First-principles data

[DFT-PBEsol] HfZr2Ni3Ga3 (space group Amm2): density of states within about 0.4 eV of the Fermi energy = 0.470 states/eV per atom, ΔH_mix relative to HfNiGa (P-62m) and ZrNiGa (P-62m) = 0.252 meV atom⁻¹
[DFT-HSE06] AgCuAl6 (space group Fm-3m), Pt substituting for Cu, 1 in 4: ΔE_sub = -1.9 eV
[PBE0] CrF2O2 (space group No. 14) (remark: doubtful: a label or description may not fit the structure that was computed): computed widest band gap in the vicinity of the Fermi level = 5.203 eV, computed energy of the lowest unoccupied state relative to the highest occupied state = 5.203 eV
[MACE-MPA-0 (machine-learned potential)] Ti4Co (space group I4/m), (100) surface, 10.5 Å film: surface energy per unit area = 2.1 J/m2
[MGGAC] Mo5Ta3 (space group No. 107), neutral Mo vacancy (VMo) (site 4 of 4), 32-atom simulation cell: density of states within about 0.4 eV of the Fermi energy = 0.645 states/eV per atom
[DFT-r2SCAN] Hg2SeTe(100) (space group No. 31), thickness t = 6.7 Å: conduction band minimum below the vacuum level = 4.3 eV
[rVV10] Bi4Sb2SeTe8 (space group No. 156), neutral Se on the Te site (SeTe) (site 6 of 8), 45-atom supercell, elemental reference states: energy of formation = -0.2 eV
[DFT-PBEsol] FLaPRh(100) (space group No. 129), thickness t = 5.8 Å: density of states within about 0.2 eV of the Fermi energy = 0.501 states/eV per atom
[DFT-r2SCAN] Hf4InC2As (space group P-6m2), neutral C-on-As antisite, 32-atom cell, from the pure elements: energy of formation = 2.8 eV
[DFT-r2SCAN] CuLuPbSe3 (space group No. 63): lattice parameter a = 4.015 Å, lattice constant b = 13.50 Å, cell length c = 10.42 Å
[DFT-PBEsol] Al3As4Ga (space group No. 121), Hg dopant on an Al site (HgAl) (site 1 of 2), 1 out of 12: ΔE_sub = 1.7 eV
[DFT-r2SCAN] GeSi2Ti2V(100) (space group No. 65), thickness t = 10.6 Å: avg. NN distance rNN = 2.517 Å, distance between the top and bottom atomic planes of the slab = 9.645 Å, shortest interatomic distance d_min = 2.400 Å
[PET-OMat-S (machine-learned potential)] AgHfZr (space group No. 107), Na dopant on a Zr site (NaZr), 1 out of 9: ΔE_sub = 2.1 eV
[r2SCAN+rVV10] Ti3NbCo8 (space group Cm), neutral Co vacancy (site 1 of 4), 36-atom cell: density of states within about 0.4 eV of the Fermi energy = 1.279 states/eV per atom
[DFT-PBEsol] Cs5Br3I2 (space group C2/m), S substituting for I, 1 in 6: total magnetization of the cell = 1 Bohr magnetons, maximum local spin moment = 0.893 Bohr magnetons
[DFT-PBEsol] HfMnSb2(10-10) (space group No. 164), thickness t = 10.3 Å: avg. NN distance rNN = 2.717 Å, distance between the top and bottom atomic planes of the slab = 9.390 Å, shortest interatomic distance d_min = 2.646 Å
[HSEsol] MgO6Sc2Sn(10-10) (space group No. 164), thickness t = 8.7 Å (remark: doubtful: it includes the strain energy of another functional's geometry): surface energy per unit area = 0.9 J/m2
[DFT-HSE06] Mn (space group No. 194): density of states within about 0.4 eV of the Fermi energy = 0.810 states/eV per atom
[DFT-PBEsol] Al3AsGa3Sb5 (space group No. 6), Zn dopant on a Ga site (ZnGa) (site 1 of 3), 1 out of 6: ΔE_sub = 0.4 eV
[DFT-HSE06] VAl2 (space group Fddd), Zn substituting for Al (next to 8 Al and 4 V), 1 in 32 (remark: doubtful: the cell isn't fully relaxed): density of states within about 0.4 eV of the Fermi energy = 0.350 states/eV per atom
[DFT-r2SCAN] BaKSb (space group No. 157): computed widest band gap in the vicinity of the Fermi level = 1.025 eV, computed energy of the lowest unoccupied state relative to the highest occupied state = 1.025 eV
[DFT-HSE06] As3Ga2In2P (space group No. 6): computed widest band gap in the vicinity of the Fermi level = 0.885 eV, computed energy of the lowest unoccupied state relative to the highest occupied state = 0.885 eV
[GAM] SrYAuSe3, (010) film, about 8 Å thick (on the ordered crystal's own axes), with Te for the outermost Se: conduction band minimum below the vacuum level = 3.8 eV
[DFT-PBEsol] wolframite-type MgO4W, As dopant on a W site (AsW), 1 out of 8: total magnetization of the cell = 1 Bohr magnetons, maximum local spin moment = 0.287 Bohr magnetons